At the G0W0@ωB97X-D3(BJ)//ωB97X-D3(BJ) level, gaseous NiPr (name: isopropylnitrene) (remark: not checked against measurements) shows an electron binding energy of occupied level 1, numbered downward from the highest with degenerate levels taken together of 10.7 eV, an electron binding energy of occupied level 2, numbered downward from the highest with degenerate levels taken together of 11.7 eV, an electron binding energy of occupied level 3, numbered downward from the highest with degenerate levels taken together of 12.8 eV, an electron binding energy of occupied level 4, numbered downward from the highest with degenerate levels taken together of 13.0 eV, an electron binding energy of occupied level 5, numbered downward from the highest with degenerate levels taken together of 13.4 eV and an electron binding energy of occupied level 6, numbered downward from the highest with degenerate levels taken together of 13.7 eV.
According to r2SCAN+rVV10, cobalt on the boron site in freestanding monolayer h-BN (remark: depends on the cell's size; not checked against measurements) has a formation energy when neutral, from hcp Co and α-B of 6.38 eV.
According to r2SCAN+rVV10, magnesium- and tungsten-doped TiO2 anatase (1 Mg and 1 W in place of titanium in 16 formula units) (lowest arrangement found, stress-free, space group Pmm2) (remark: not checked against measurements) has an O contribution to the valence band maximum of 0.96 and a normalized projection of the CBM onto Ti atoms of 0.96.
According to r2SCAN on HSE06 geometries, the Li-B pair (Li_Mg–B_Mg) in magnesium oxide (Fm-3m) (charge +1, spin 1/2, about Cs symmetry, nucleus: B with 3 O at 1.39 to 1.42 Å, 2 Mg at 2.41 Å and 1 Li at 2.44 Å, part of the defect, 2.79 Å from the atom with the most spin) (remark: HSE06, which gave the structure, may spread the hole too far; in a test radical the isotropic part was over 25% off the all-electron value) has an isotropic component of the boron-11 hyperfine interaction of -0.32 MHz and a ¹¹B anisotropic hyperfine constant b (A∥ = a + 2b) of 0.62 MHz.
According to LAK on r2SCAN geometries, an O atom (bonded to 3 In at 2.04 to 2.09 Å) in amorphous In-Ga oxide (In:Ga = 3:1) (defect-free, quenched sample 6) (remark: such values missed their lab check; a learned potential made the glass) has a ¹⁷O NMR quadrupolar coupling parameter C_Q of 3.93 MHz.
According to PBE0-D3(BJ)/SMD//B3LYP-D4, Si–N bond cleavage in SiF3-N(CH3)SiH3 (a cluster model of SiCN) by HF2⁻ in aqueous solution (3 further explicit waters, etchant at 1 mol/L, associative path) (remark: this method missed its lab check; ωB97M-V's Si-N barriers are far below those from measured etch rates) has a ΔG‡(25 °C, largest rise from reactants or any earlier minimum) of 38.6 kJ mol⁻¹ and a per-bond log10 TST rate (rate in s⁻¹) for 1 M etchant at T = 25 °C of 6.0.
At the PBEsol on rescaled r2SCAN geometries level, decohesion between adjacent (100) planes in dimolybdenum carbide (Pbcn) (ζ-Fe2N-type structure, axes a < c < b, a cut that shares one atomic plane's atoms between the two sides, with C outermost on both sides) (remark: not checked against measurements) shows a relaxed work of separation W_sep in the 1×1 surface cell (both surfaces combined) of 6.76 J/m^2.
At the r2SCAN meta-GGA level, an O atom (bonded to 2 In and 1 Zn; to 3 In and 1 Zn without the defect; 2.80 Å from the defect) at an O vacancy with one H 2.4 Å away (charge -1; as H on metal; the missing O was bonded to 1 In and 2 Zn; the metals nearest to the vacant site are Zn at 1.5 Å, Zn at 1.6 Å, In at 2.4 Å, Zn at 2.8 Å and Zn at 2.9 Å) in a-In–Ga–Zn–O with cation ratio In:Ga:Zn = 5:1:6 (remark: not checked against measurements; a learned potential made the glass; it may ionize in a larger cell; metals trap two of the electrons, and in HSE06 such forms are almost never as stable as charge +1; without the cell's charged background, about 0.2 eV higher per unit of positive charge; with the core hole its sign may differ) shows an initial-state O 1s core-level shift (CLS) from the mean O binding energy in the defect-free film of 0.29 eV and a change in the atom's initial-state O 1s binding energy on introducing the defect of 0.20 eV.
At the rev-vdW-DF2 level, the reaction MoOCl4(g) + 4/3 NH3(g) → Mo(s) + 1/6 N2(g) + NO(g) + 4 HCl(g) (remark: this method missed its lab check, putting depositions too far uphill) shows a reaction energy (electronic) of 5.29 eV, a reaction free energy at 200 °C with each gas at 1 bar of 3.04 eV, a reaction free energy at 300 °C with each gas at 1 bar of 2.65 eV and a reaction free energy at 400 °C with each gas at 1 bar of 2.27 eV.
According to transition-state theory on RPBE with r2SCAN+rVV10's prefactor, a single Sb adatom at an A step (with a square microfacet) of Zn(0001) (remark: the same calculation in r2SCAN+rVV10 missed its lab check on barriers; only a scale, as the barrier is under 3 kT) has an exchange rate per path for step descent at 100 °C of 1.6e+11 s⁻¹, an exchange rate per path for step descent at 250 °C of 3.4e+11 s⁻¹ and an exchange rate per path for step descent at 400 °C of 5.2e+11 s⁻¹.
At the r2SCAN+rVV10 level, a surface O atom (bonded to H, and to B of the adsorbate; donating an H bond to O; 0.5 Å above the adsorbate-free surface's top heavy atom) beside reacted BCl3 (split into BCl2HO (with OH from the slab, with no bond to the surface) and Cl (on Ge)) on Ge(100)-(2×1):H,OH with one of each on every dimer and all OH along the same edge of the row (coverage 0.78 per nm²) (remark: other products may be lower) shows a d(O–H) of 0.99 angstrom, a surface–adsorbate O–B bond length of 1.33 angstrom and a hydrogen-bond distance from the donated H to the O acceptor of 1.63 angstrom.
According to r2SCAN meta-GGA, (100) cleavage with Pd replacing Cu atoms at the fracture plane in copper (Fm-3m) (3.92 Pd per nm² or 1 per 4 primitive cells of the plane, neutral cell, cut between atomic planes 1.79 Å apart) has an unrelaxed E_sep (opening δ = 0.25 Å) of 0.268 J/m^2, an unrelaxed E_sep (opening δ = 0.45 Å) of 0.692 J/m^2, an unrelaxed E_sep (opening δ = 0.55 Å) of 0.927 J/m^2, an unrelaxed E_sep (opening δ = 0.65 Å) of 1.162 J/m^2, an unrelaxed E_sep (opening δ = 0.9 Å) of 1.713 J/m^2 and an unrelaxed E_sep (opening δ = 1.4 Å) of 2.524 J/m^2.